Simulation summary

According to HSE06, a sodium atom occupying a hafnium lattice site in tetragonal perovskite SrHfO3 (12.5% Na) has a calculated widest DOS gap near the Fermi level EF of 4.660 eV, a calculated occupied-unoccupied gap of 0.000 eV, a M_tot per cell of 3 μ_B and a largest on-site spin moment of 0.404 μ_B. Experiment gives undoped SrHfO3 (cubic perovskite, Pm-3m) a band gap of 6.1 eV.
According to PBEsol, orthorhombic MnCo3B2 (manganese cobalt boride) (Fmm2) has an electronic DOS in a window of about ±0.2 eV centered on the Fermi energy of 0.901 states/eV per atom, a spin polarization near EF of -14.16 % and a largest on-site spin moment of 2.134 μ_B.
According to r²SCAN+SOC, a neutral H interstitial in Y2Pd2Al (P4/mbm) (30-atom cell, from the pure elements) (remark: doubtful: it includes the strain energy of another functional's geometry) has an E_form of -0.3 eV.
According to r2SCAN, trigonal RuAl6Si2 (ruthenium aluminum silicide) (P31m) has a lattice parameter a of 6.736 Å and a lattice parameter c of 3.609 Å.
According to r2SCAN, Sc substituting for Zr in ZrMnFeP2 (I-4m2) (1 in 5) has an electronic DOS in a window of about ±0.4 eV centered on the Fermi energy of 0.534 states/eV per atom.
According to r²SCAN+D3(BJ), an antimony atom occupying a tin lattice site (site 1 of 2) in trigonal Zr2TiSn2Se10 (zirconium titanium tin selenide) (P3m1) (1 in 6) has an energy of substitution of 0.9 eV.
According to HSE06, ScPdSi (P-6m2) (remark: doubtful: it includes the strain energy of another functional's geometry) has a heat of formation of -1.1 eV/atom.
According to r2SCAN, tetragonal W4Ir5Zn intermetallic (P4/mmm) has a lattice parameter a of 2.780 Å and a lattice parameter c of 18.94 Å.